Simulation summary

Pt4Cu3Al in I4/mmm, No. 139, (116) face
functional: r2SCAN
surface energy: 1.8 J/m2